Simulation summary

According to transition-state theory on HSE06-D3(BJ)//r²SCAN+rVV10, the reaction F* + HfCp(NMe2)3 → NMe2* + Hf(C5H5)F(NMe2)2 (HfCp(NMe2)3 = (cyclopentadienyl)tris(dimethylamido)hafnium) on F-terminated amorphous HfO2 (6.7 F nm⁻²) (1.19 nm² cell, gas at 10 Pa) (remark: not checked against measurements; one patch of a glass that a learned potential made; the slab has a lower form) has an Arrhenius activation energy for desorption of the gaseous product at 250 °C of 1.48 eV and a 250 °C desorption rate constant of the gaseous product, as log10(k/s⁻¹) of 6.1.
According to transition-state theory on HSE06-D3(BJ)//r²SCAN+rVV10, the reaction O-H* + Ru(acac)2(CO)2 → O-Ru(acac)(CO)2* + Hacac (Ru(acac)2(CO)2 = bis(acetylacetonato)dicarbonylruthenium) at a full inhibitor layer of acetic acid (bound by AcOH + OH* → C2H3O2* + H2O; 0.7 per nm²) on methylated amorphous SiO2 (a model of SiOCH), with 2.8 Si-CH3 and 1.4 OH per nm² (1.45 nm² cell, gas at 10 Pa) (remark: not checked against measurements; one patch of a glass that a learned potential made; the slab may have a lower form; with estimated vibrations) has an Arrhenius activation energy for desorption of the gaseous product at 250 °C of 0.78 eV and a 250 °C desorption rate constant of the gaseous product, as log10(k/s⁻¹) of 11.3.